Simulation summary

tetragonal Fe2Ir3Zn(110) slab (space group #123), film thickness 7.6 Å
functional: DFT-PBEsol
average nearest-neighbor distance: 2.527 Å
extent of the slab's atomic coordinates along the surface normal: 6.142 Å
separation of the closest pair of atoms: 2.463 Å

Sr4S3 (space group R-3m), (10-11) surface, 7.3 Å film
functional: DFT (r2SCAN)
surface energy σ: 0.87 J m⁻²

monoclinic CrP4(001) slab (space group #15), film thickness 10.6 Å
functional: DFT (r2SCAN)
remark: doubtful
density of states within about 0.2 eV of the Fermi energy: 0.191 states/eV per atom
electron spin polarization in an energy window around EF: 76.93 %
largest local spin magnetic moment μ_spin: 2.763 μB

tetragonal ScSiGeTaO8 (space group #119), Nb dopant on a Ta site (Nb_Ta), 1/4 substitution
functional: optB88-vdW
remark: doubtful: it includes the strain energy of another functional's geometry
energy of substitution: 0.79 eV

monoclinic Ba3Sr3Sn2Te8 (space group #6)
functional: hybrid DFT (HSE06)
volumetric mass density: 5.106 g/cm^3
average nearest-neighbor distance: 3.277 Å
a-axis length: 6.810 Å
cell length b: 13.56 Å
unit-cell edge length c: 6.811 Å
∠(a, c) of the conventional cell: 91.28 °

Pd6Sn2Si, (10-10) film, thickness t ≈ 12 Å (ordered-cell indices)
functional: HISS+SOC
calculated energy gap: 0.00 eV

TaVSi (space group P-62m), neutral V-on-Ta antisite, 27-atom cell, from the pure elements
functional: mBEEF
remark: doubtful: it includes the strain energy of another functional's geometry
defect formation energy: 0.37 eV

triclinic Pb5CdSe3Te3 (space group #1), neutral vacant Pb site (Va_Pb) (next to 1 Se and 5 Te), relative to the pure elements, supercell of 24 atoms
functional: DFT-PBEsol
defect formation energy: 2.02 eV